First-principles data

Formula & Space group & Functional & Density [g/cm³] & Mean distance to the nearest neighbour [Å] & Lattice constant a [Å] & Lattice constant c [Å] & Shortest distance from Sr to another atom [Å] & experimental value \\
\hline
SrTe & P6_3/mmc & r²SCAN & 4.673 & 3.372 & 4.665 & 8.114 & 3.372 & SrTe (rock-salt, Fm-3m): density 4.83 g/cm³ \\